Calculated properties

Within HISS, a N_3≡Al configuration, Al substituting for the dangling-bond Si, near the interface of Si$_3$N$_4$ on the polar Al$_{0.25}$Ga$_{0.75}$N faces (1.0 Å into the amorphous Si3N4 from interface 2, the N face, (000-1), of Al0.25Ga0.75N against Si3N4) (remark: one site in one model; shallow levels aren't counted) is found to have a stable charge across the gap of Al0.25Ga0.75N of 0.00 e.
Within r2SCAN ΔSCF on r2SCAN+rVV10 geometries, a Hf atom (in C11H25HfN3; bonded to 3 N and 5 C, and to O of the surface) of reacted HfCp(NMe2)3 (turned into C11H25HfN3 (with H2 from the slab, on O)) on (010) β-Ga$_2$O$_3$ hydroxylated to 5.8 bridging and 5.8 terminal OH/nm² (coverage 0.73 per nm²) (remark: not checked against measurements; other products may be lower; less sure for a transition metal in a compound) is found to have a core-level Hf 4f7/2 binding-energy shift (relative to Hf bonded to 3 N and 5 C in gaseous HfCp(NMe2)3) of 0.73 eV, an initial-state part of the Hf 4f7/2 shift (relative to Hf bonded to 3 N and 5 C in gaseous HfCp(NMe2)3) of 1.48 eV and a final-state (screening) part of the Hf 4f7/2 shift (relative to Hf bonded to 3 N and 5 C in gaseous HfCp(NMe2)3) of -0.75 eV.
Within PBEsol on r2SCAN geometries, an Mg atom inserted into amorphous Nb$_2$O$_5$ (charge +2, Fermi level at mid-gap, mean over cells' lowest sites) (remark: not checked against measurements; a learned potential made the glass; the glass settled further in some cells) is found to have a solution energy (against bulk Mg) of -5.07 eV and a solution energy (against a free Mg atom) of -6.78 eV.
the gas-phase ion-pair formation e⁻ + MgPhCl → MgPh⁺ + Cl⁻ + e⁻ was studied in r2SCAN-D4//ωB97X-D3(BJ) (remark: not checked against measurements), where its thermochemical threshold energy at 0 K equals 7.88 eV.
An In atom (bonded to 6 O at 2.03 to 2.33 Å) in amorphous oxide of In and Zn in the atomic ratio 5:1 (defect-free, quenched sample 7) was studied in r2SCAN (remark: such values missed their lab check, which had only other elements; a learned potential made the glass; the sign means little, as η is near 1), where its quadrupole coupling C_Q of ¹¹⁵In equals 222 MHz and its field-gradient asymmetry η equals 0.97.
Within HSE06, rhodium on the gallium site in GaN (charge +1, spin 1/2, about C1 symmetry, nucleus: N with 3 Ga at 1.94 to 1.98 Å and 1 Rh at 2.00 Å, 2.0 Å from the atom with the most spin) is found to have a net p spin on the atom (in its PAW sphere) of 0.106 electrons.
Within r2SCAN+rVV10, the band of the Hf-O stretch of OH bonded to Hf (mixed with the torsion of OH bonded to Hf; one mode per cell) at the reacting site before the step O-H* + AlEt3 → O-AlEt2* + C2H6 on hydroxylated ($\bar{1}$11)-oriented monoclinic HfO$_2$ surface with 2.3 × 10¹⁴ terminal and 2.3 × 10¹⁴ bridging OH per cm² (1.3 nm² cell) (remark: not checked against measurements) is found to have an infrared intensity (per cell, field normal to the surface) of 1.4 km/mol.
a cluster of 6 Bi atoms on a single layer of 1T-PtSe$_2$ (lowest heaped or upright form) was studied in r2SCAN+rVV10, where its shortest Bi-Bi distance within the cluster equals 2.98 Å, its shortest distance to a surface Se atom equals 3.27 Å, its net Bader charge on the cluster equals 0.36 e, its net Hirshfeld spin moment on the cluster equals 0.0 μB and its adhesion energy against the free cluster frozen in this shape (positive if bound) equals 1.31 eV.
Ga-on-Al substitution close to the Al$_2$O$_3$/Al$_{0.25}$Ga$_{0.75}$N(0001) heterointerface (4.8 Å into the amorphous Al2O3 from interface 1, the Ga face, (0001), of Al0.25Ga0.75N against Al2O3, at a site bonded to 4 O) was studied in TASK (remark: one site in one model; the same calculation in HSE06 missed its lab check), where its transition level above valence band of Al0.25Ga0.75N (0/-2) equals 3.50 eV.
the reaction Hf(MeCp)2(NH)* + H* → Hf(MeCp)(NH)* + MeCpH* on Hf/N-terminated HfN(100) (MeCpH: 1-methylcyclopentadiene) was studied in RPBE//rev-vdW-DF2 (remark: an adsorbate's ring lies on the surface, and has nearly left its metal; the barrier may be far too high, as the path may not begin at the reactant's lowest pose; only an estimate, as no saddle converged), where its activation barrier from the separately adsorbed reactants equals 1.55 eV.
ZnO with dual cation substitution by Na (4.17%) and In (4.17%) in the layered-hexagonal (h-BN-type) phase, layers held planar (stress-free, one quasi-random Zn44Na2In2O48 cell) was studied in LDA (remark: not checked against measurements), where its energy relative to the wurtzite phase equals 100.4 meV per formula unit.
The ligand transfer F* + SiI4 → I* + SiFI3, which hands I to a top Li atom (originally bonded to 5 F) on LiF(100) (1.18 nm² cell) was studied in r2SCAN+rVV10 (remark: this method missed its lab check on barriers; the product has a lower form), where its overall barrier (largest rise from any state to a later one, desorption included) equals 1.69 eV.